DFT results

## Ga3AsSb2 in P63mc, hexagonal, on the lattice of Al3AsSb2
GGA-PBEsol results
calculated Eg: 0.00 eV

## Y6N3S2O in C2/m, monoclinic
r2SCAN+rVV10 results
calculated Eg: 0.00 eV

## antiperovskite SnCa3O
HSE06 results
calculated Eg: 0.39 eV

## spinel trisilicon tetranitride, +2.4% uniaxial strain along [001], other dimensions held
MS0 results
calculated Eg: 3.91 eV
measured: unstrained Si3N4 (c (cubic), Fd-3m): band gap = 4.8 eV